Simulation summary

GGA-PBE run on Lu2CoGe2 [C2/m] finished: formation enthalpy = -0.74 eV per atom
PET-OMat-S (machine-learned potential) run on B6AlSb7 [Cm] finished: formation enthalpy = 0.38 eV per atom
GGA-PBE run on TiNbS4 [R-3m] (remark: doubtful: it includes the strain energy of another functional's geometry) finished: formation enthalpy = -0.77 eV per atom
r²SCAN run on Na4IrO4 [I4/m] (remark: doubtful: it includes the strain energy of another functional's geometry) finished: formation enthalpy = -1.37 eV per atom
LDA run on NaCl (sodium chloride) [P6_3/mmc] finished: formation enthalpy = -1.96 eV per atom [measured: NaCl (halite, Fm-3m): formation enthalpy = -411.15 kJ/mol, or -2.1307 eV/atom (298 K)]
GGA-PBE run on LaYLu2O6 [Pm] finished: formation enthalpy = -3.45 eV per atom
PET-OMAD-S (machine-learned potential) run on PbCdS2 [P3m1] finished: formation enthalpy = -0.45 eV per atom
MACE-MPA-0 (machine-learned potential) run on ordered As2Se1.5S1.5, nanosheet finished: formation enthalpy = -0.12 eV per atom
r2SCAN+rVV10 run on CuHgI4 [P-4m2] finished: formation enthalpy = -0.48 eV per atom
MACE-MPA-0 (machine-learned potential) run on CrNbN2 [P-6m2] (remark: not the ground state) finished: formation enthalpy = -0.61 eV per atom
LDA run on SnBi2P2I2 [R3m] finished: formation enthalpy = -0.13 eV per atom
GGA-PBEsol run on Nb3Ga [Pm-3m] finished: formation enthalpy = -0.15 eV per atom
MACE-MPA-0 (machine-learned potential) run on ordered Pt2Ge0.5Sn0.5 [P-6m2] finished: formation enthalpy = -0.27 eV per atom
r²SCAN run on HfSn3O8 [R-3m] (remark: doubtful: it includes the strain energy of another functional's geometry) finished: formation enthalpy = -2.12 eV per atom
PBE+U run on AuVO4 [C2/c] finished: formation enthalpy = -1.55 eV per atom
GGA-PBEsol run on BiSbSe4 [P-6m2] finished: formation enthalpy = -0.02 eV per atom
optB86b-vdW run on ordered NiGe0.5Si0.5 [P2_1/m] finished: formation enthalpy = -0.41 eV per atom
GGA-PBEsol run on CuAsF4 [Cmmm] finished: formation enthalpy = -1.50 eV per atom
PBE+U run on Mg2EuPd9 [R-3m] finished: formation enthalpy = -0.41 eV per atom
LDA run on PbSi5C3Ge3 [Cm] (remark: doubtful: it includes the strain energy of another functional's geometry) finished: formation enthalpy = 0.26 eV per atom
GGA-PBEsol run on Re2Al [I4/mmm] finished: formation enthalpy = -0.24 eV per atom
GGA-PBEsol run on In3Ge [Fm-3m] finished: formation enthalpy = 0.10 eV per atom
AM05 run on WS2 (tungsten disulfide) [R-3m] (remark: doubtful: it includes the strain energy of another functional's geometry) finished: formation enthalpy = -0.68 eV per atom [measured: WS2 (P63/mmc): formation enthalpy = -62 kcal/mol (298 K)]
PW91 run on Ti4Nb2CN5 [P-3m1] (remark: doubtful: it includes the strain energy of another functional's geometry) finished: formation enthalpy = -1.55 eV per atom
GGA-PBE run on IrPS [Pmn2_1] (remark: doubtful: it includes the strain energy of another functional's geometry) finished: formation enthalpy = -0.70 eV per atom
PBE+U run on Sr6MnNb2O12 [C2/m] finished: formation enthalpy = -3.11 eV per atom
MACE-MPA-0 (machine-learned potential) run on ordered TiS0.5Te1.5 [P3m1] (remark: doubtful: it includes the strain energy of another functional's geometry) finished: formation enthalpy = -0.78 eV per atom
GGA-PBE run on NbGe2 (niobium digermanide) [I4/mmm], starting from the Immm structure finished: formation enthalpy = -0.29 eV per atom [measured: NbGe2 (P6222): formation enthalpy = -20.8 kcal/mol (298 K)]
GGA-PBEsol run on K5NaS3 [P-62m] (remark: doubtful: it includes the strain energy of another functional's geometry) finished: formation enthalpy = -0.91 eV per atom
WC run on In3PAs2 [C2], C2 order with 50% unlike pairs (remark: doubtful: it includes the strain energy of another functional's geometry) finished: formation enthalpy = -0.20 eV per atom
GGA-PBEsol run on ordered Mg0.4Zn0.6O [R3m] finished: formation enthalpy = -1.97 eV per atom
GGA-PBEsol run on CsTiOSe [Pmm2] finished: formation enthalpy = -1.54 eV per atom